Simulation summary

Within LDA (VWN), Sn2S2SeTe in P3m1 (+0.5% uniaxial strain along [1-100]) is found to have a DOS near E<sub>F</sub> (about ±0.2 eV) of 0.232 states/eV per atom.
GaNi<sub>3</sub> in I4/mmm was studied in HSE06, where its DOS near E<sub>F</sub> (about ±0.2 eV) equals 0.521 states/eV per atom and its ⟨v<sub>F</sub>⟩ equals 4.195 10⁵ m/s.
HfS<sub>2</sub>Se<sub>2</sub>Te<sub>2</sub>Zr<sub>2</sub> in Cm (under biaxial strain of +1.2% in the (001) plane) was studied in HLE17, where its DOS near E<sub>F</sub> (about ±0.2 eV) equals 0.081 states/eV per atom.
Nb<sub>4</sub>Ru in I4/m was studied in LDA, where its DOS near E<sub>F</sub> (about ±0.2 eV) equals 0.678 states/eV per atom.